Calculated properties

pretulite (scandium phosphate); r2SCAN; depth of the self-trapped hole's level: 1.37 eV; hole self-trapping energy: 0.40 eV
DyOBr (space group R-3m); r2SCAN+rVV10; depth of the self-trapped hole's level: 1.30 eV; hole self-trapping energy: 0.278 eV
LiTmSiO4 (space group Pnma); r2SCAN; depth of the self-trapped hole's level: 2.43 eV; hole self-trapping energy: 0.954 eV
Rb2Ga2B2P4O16(OH)2 (space group P-1); r2SCAN; depth of the self-trapped hole's level: 3.00 eV; hole self-trapping energy: 1.20 eV
CuC6O2NH4 (space group Fdd2); r2SCAN+rVV10; depth of the self-trapped hole's level: 1.23 eV; hole self-trapping energy: 0.652 eV
MgCdO2 (magnesium cadmium oxide) (space group R-3m); r2SCAN; depth of the self-trapped hole's level: 0.81 eV; hole self-trapping energy: 0.25 eV
SrTeO4 (space group Pbcn); r2SCAN; depth of the self-trapped hole's level: 2.58 eV; hole self-trapping energy: 1.047 eV
InGa2AlO6 (indium gallium aluminum oxide) (space group C2/c); r2SCAN; depth of the self-trapped hole's level: 1.66 eV; hole self-trapping energy: 0.58 eV
HfV2O7 (space group Pa-3); r2SCAN; depth of the self-trapped hole's level: 1.34 eV; hole self-trapping energy: 0.54 eV
Y4Zr3O12 (space group P-1); r2SCAN; depth of the self-trapped hole's level: 2.06 eV; hole self-trapping energy: 0.742 eV
Ba2CuScO4 (barium copper scandium oxide) (space group P4/mmm); r2SCAN+rVV10; depth of the self-trapped hole's level: 1.18 eV; hole self-trapping energy: 0.519 eV
Na5Hf2F13 (sodium hafnium fluoride) (space group C2/m); r2SCAN; depth of the self-trapped hole's level: 4.92 eV; hole self-trapping energy: 1.981 eV
Ti4SnO10 (space group P-1); r2SCAN+rVV10; depth of the self-trapped hole's level: 1.03 eV; hole self-trapping energy: 0.12 eV
BaZn(CN2)2 (space group Pbca); r2SCAN; depth of the self-trapped hole's level: 1.14 eV; hole self-trapping energy: 0.437 eV
Zn3Ta2O8 (zinc tantalum oxide) (space group C2/c); r2SCAN; depth of the self-trapped hole's level: 1.96 eV; hole self-trapping energy: 0.628 eV
brannerite-type magnesium metavanadate (space group C2/m); r2SCAN+rVV10; depth of the self-trapped hole's level: 1.81 eV; hole self-trapping energy: 0.459 eV
In2SiS3 (space group P-1); r2SCAN+rVV10; depth of the self-trapped hole's level: 0.65 eV; hole self-trapping energy: 0.13 eV
BiSc3O6 (bismuth scandium oxide) (space group R-3); r2SCAN; depth of the self-trapped hole's level: 1.55 eV; hole self-trapping energy: 0.625 eV
MgSn(BO3)2 (space group R-3); r2SCAN; depth of the self-trapped hole's level: 1.93 eV; hole self-trapping energy: 0.704 eV
ScAsO3 (space group R3m); r2SCAN; depth of the self-trapped hole's level: 1.67 eV; hole self-trapping energy: 0.657 eV
monazite-type lead selenate; r2SCAN+rVV10; depth of the self-trapped hole's level: 1.45 eV; hole self-trapping energy: 0.543 eV
ZrSnO4 (zirconium tin oxide) (space group Cmmm); r2SCAN; depth of the self-trapped hole's level: 1.45 eV; hole self-trapping energy: 0.34 eV; depth of the level of a hole self-trapped on O: 1.45 eV